First-principles data

The Si-B pair (Si(Hf)–B(Si)) in hafnium(IV) silicate (HfSiO4) (I41/amd, no. 141) (charge -1, Cs symmetry, local vibrational mode: the 2nd highest of 3, mainly a stretch of O-B, in a phonon gap) was studied in r2SCAN, where its kinetic energy distribution (KED) fraction for the B atom in the defect equals 0.36, its normalized kinetic energy distribution (KED) weight in the mode for a neighboring O atom 1.53 Å away from the defect's B equals 0.15, its mode kinetic energy fraction on O at 1.45 Å from the defect B atom (higher value of 2 such neighbors) equals 0.13, its fractional contribution to the mode's kinetic energy from the smaller contributor of 2 oxygen atoms 1.45 Å from the defect's boron equals 0.13, its normalized kinetic energy distribution (KED) weight in the mode for a neighboring O atom 1.57 Å away from the defect's B equals 0.10 and its mode KE fraction on one nearby Si equals 0.02.